Simulation summary

1. Ca<sub>5</sub>InPd<sub>6</sub> (Immm): r2SCAN meta-GGA shortest Pd–In bond length 2.83 Å, shortest Ca–Pd bond length 2.92 Å
2. BiNb<sub>6</sub>Te<sub>8</sub> (P-3): r2SCAN meta-GGA shortest Nb–Te bond length 2.78 Å, shortest Bi–Te bond length 3.45 Å
3. In<sub>2</sub>Mg<sub>4</sub>NiPt (P-6m2): r2SCAN meta-GGA shortest Ni–In bond length 2.64 Å, shortest Pt–In bond length 2.64 Å, shortest Mg–Ni bond length 2.74 Å, shortest Mg–Pt bond length 2.77 Å
4. Y6Sb2TeSe3 (C2/m): r2SCAN+rVV10 shortest Y–Se bond length 2.86 Å, shortest Y–Sb bond length 3.02 Å, shortest Y–Te bond length 3.10 Å